DFT results

amorphous ternary oxide containing indium and zinc in a mole ratio of 1 to 2, O atom (bonded to 1 In and 3 Zn; 3.33 Å from the defect) at an O vacancy holding two H (charge +2; as one H on metal and a hydroxyl; the missing O was bonded to 2 In and 1 Zn; nearest metals Zn at 1.9 Å, In at 2.0 Å, In at 2.0 Å, In at 3.2 Å and Zn at 3.9 Å)
functional: r2SCAN
remark: such values missed their lab check; a learned potential made the glass
oxygen-17 quadrupolar coupling C_Q: 2.53 MHz
quadrupole asymmetry parameter η: 0.70

a-InGaZnO (In:Ga:Zn = 3:1:2), O atom (bonded to 1 In, 1 Ga and 1 Zn; 3.48 Å from the defect) at an O vacancy holding one H (charge -1; as H on metal; the missing O was bonded to 3 In; nearest metals In at 1.9 Å, In at 2.2 Å, In at 2.2 Å, Zn at 3.5 Å and Zn at 3.5 Å)
functional: HSE06 on r2SCAN geometries
remark: such values missed their lab check; a learned potential made the glass; it may ionize in a larger cell; metals trap two of the electrons, and in HSE06 such forms are almost never as stable as charge +1; includes a lasting rearrangement of the glass
oxygen-17 quadrupolar coupling C_Q: 5.49 MHz